## cubic Ta<sub>3</sub>W<sub>5</sub> [#229], Nb-on-Ta substitution (Nb<sub>Ta</sub>), 1-in-12 replacement
r²SCAN results
lattice parameter a: 6.419 Å
mean dopant-site bond length (CN = 8): 2.777 Å
change in average atomic volume: 0.018 %